According to BEEF-vdW on rev-vdW-DF2 geometries, an ordered monolayer of the amine C10H6F17N (R-NH2 → RNH2*, R = 1H,1H,2H,2H-perfluorodecyl) on adsorbate-free Co(0001) surface (packing density 2.72 molecules/nm², 1 per supercell) (remark: not checked against measurements) has a reaction energy per molecule (from the uncoated surface and the gas, negative if favourable) of -1.39 eV and a work function of the uncoated surface of 5.14 eV.
At the rev-vdW-DF2 level, an ordered monolayer of the alcohol C18H38O (R-OH → RO* + H*, R = octadecyl, H* on a surface anion) on bare rutile TiO2(110) (packing density 2.61 molecules/nm², 1 per supercell) (remark: not checked against measurements; sensitive to the slab's thickness) shows a reaction energy per molecule (from the uncoated surface and the gas, negative if favourable) of -2.55 eV and a reaction energy per area (from the uncoated surface and the gas, negative if favourable) of -6.7 eV/nm².
According to optB88-vdW on rev-vdW-DF2 geometries, an ordered monolayer of the thiol C12H23F3S (R-SH → RS* + ½ H2, R = 12,12,12-trifluorododecyl) on pristine TiN(100) (packing density 3.74 molecules/nm², 1 per supercell) (remark: not checked against measurements) has a reaction energy per molecule (from the uncoated surface and the gas, negative if favourable) of -2.59 eV.
According to optB88-vdW on rev-vdW-DF2 geometries, an ordered monolayer of the phosphonic acid C11H25O3P (R-PO(OH)2 → RPO3H* + ½ H2, R = undecyl) on adsorbate-free Ni(111) surface (packing density 3.85 molecules/nm², 1 per supercell) (remark: not checked against measurements) has a reaction energy per molecule (from the uncoated surface and the gas, negative if favourable) of -2.72 eV.
According to BEEF-vdW on rev-vdW-DF2 geometries, an ordered monolayer of the carboxylic acid C13H23F3O2 (R-COOH → RCOO* + ½ H2, R = 12,12,12-trifluorododecyl) on adsorbate-free Al(111) surface (packing density 4.84 molecules/nm², 1 per supercell) (remark: not checked against measurements; a thicker slab binds a little more weakly) has a reaction energy per molecule (from the uncoated surface and the gas, negative if favourable) of -2.34 eV.
According to BEEF-vdW on rev-vdW-DF2 geometries, an ordered monolayer of the amine C12H27N (R-NH2 → RNH2*, R = dodecyl) on bare Ru(10-10) (3.49 molecules per nm², 2 per cell) (remark: not checked against measurements) has a reaction energy per molecule (from the uncoated surface and the gas, negative if favourable) of -1.62 eV and a work function of the uncoated surface of 4.96 eV.
According to rev-vdW-DF2, an ordered monolayer of the phosphonic acid C12H27O3P (R-PO(OH)2 → RPO3H* + H*, R = dodecyl, H* on a surface anion) on (001) face of bare monoclinic ZrO2 (packing density 3.73 molecules/nm², 1 per supercell) (remark: not checked against measurements; the surface may rebuild to a lower form; includes a rearrangement of the surface) has a reaction energy per molecule (from the uncoated surface and the gas, negative if favourable) of -4.14 eV and a reaction energy per area (from the uncoated surface and the gas, negative if favourable) of -15.4 eV/nm².
At the optB88-vdW on rev-vdW-DF2 geometries level, an ordered monolayer of the phosphonic acid C18H39O3P (R-PO(OH)2 → RPO3H* + ½ H2, R = octadecyl) on adsorbate-free Rh(111) surface (packing density 4.6 molecules/nm², 2 per supercell) (remark: not checked against measurements) shows a reaction energy per molecule (from the uncoated surface and the gas, negative if favourable) of -3.69 eV.
At the r²SCAN+rVV10 on rev-vdW-DF2 geometries level, an ordered monolayer of the thiol C2H6S (R-SH → RS* + ½ H2, R = ethyl) on adsorbate-free Pt(111) surface (packing density 3.75 molecules/nm², 1 per supercell) (remark: not checked against measurements) shows a reaction energy per molecule (from the uncoated surface and the gas, negative if favourable) of -1.81 eV and a work function of the uncoated surface of 5.82 eV.
According to optB88-vdW on rev-vdW-DF2 geometries, an ordered monolayer of the alcohol C10H5F17O (R-OH → RO* + H*, R = 1H,1H,2H,2H-perfluorodecyl, H* on a surface anion) on pristine AlN(10-10) (packing density 2.59 molecules/nm², 2 per supercell) (remark: not checked against measurements) has a reaction energy per molecule (from the uncoated surface and the gas, negative if favourable) of -4.48 eV.
According to rev-vdW-DF2, an ordered monolayer of C6H6O (R-OH → RO* + H*, R = phenyl, H* on a surface anion) on bare tetragonal SrTiO3(001), SrO-ended (packing density 2.2 molecules/nm², 2 per supercell) (remark: not checked against measurements) has a reaction energy per molecule (from the uncoated surface and the gas, negative if favourable) of -2.01 eV and a reaction energy per area (from the uncoated surface and the gas, negative if favourable) of -4.4 eV/nm².
At the optB88-vdW on rev-vdW-DF2 geometries level, an ordered monolayer of the carboxylic acid C7HF5O2 (R-COOH → RCOO* + ½ H2, R = pentafluorophenyl) on bare W(110) (3.54 molecules per nm², 2 per cell) (remark: not checked against measurements; a carboxylate has bent over, and binds through its carbon too) shows a reaction energy per molecule (from the uncoated surface and the gas, negative if favourable) of -2.87 eV.
According to optB88-vdW on rev-vdW-DF2 geometries, an ordered monolayer of the thiol C18H38S (R-SH → RS* + H*, R = octadecyl, H* on a surface anion) on pristine MgO(100) (packing density 3.25 molecules/nm², 2 per supercell) (remark: not checked against measurements; protons moved, so the layer isn't quite the equation's product) has a reaction energy per molecule (from the uncoated surface and the gas, negative if favourable) of -2.64 eV.
At the rev-vdW-DF2 level, an ordered monolayer of the aminosilane C10H17NSi (O-H* + R-SiMe2(NMe2) → O-SiMe2R* + HNMe2, R = phenyl) on hydroxylated wurtzite ZnO(0001), with 5.6 bridging OH per nm² (packing density 2.77 molecules/nm², 2 per supercell) (remark: not checked against measurements; the polar slab has an unscreened field; includes a rearrangement of the surface) shows a reaction energy per molecule (from the uncoated surface and the gas, negative if favourable) of -1.01 eV and a reaction energy per area (from the uncoated surface and the gas, negative if favourable) of -2.8 eV/nm².
According to r²SCAN+rVV10 on rev-vdW-DF2 geometries, an ordered monolayer of the amine C4H11N (R-NH2 → RNH2*, R = butyl) on uncoated hexagonal La2O3 (0001) (packing density 2.99 molecules/nm², 2 per supercell) (remark: not checked against measurements) has a reaction energy per molecule (from the uncoated surface and the gas, negative if favourable) of -1.06 eV.
At the r²SCAN+rVV10 on rev-vdW-DF2 geometries level, an ordered monolayer of the carboxylic acid C13H10O2 (R-COOH → RCOO* + H*, R = biphenyl-4-yl, H* on a surface anion) on bare rutile SnO2(110) (packing density 4.66 molecules/nm², 2 per supercell) (remark: not checked against measurements; sensitive to the slab's thickness; not every molecule is bonded to the surface; protons moved, so the layer isn't quite the equation's product) shows a reaction energy per molecule (from the uncoated surface and the gas, negative if favourable) of -2.77 eV.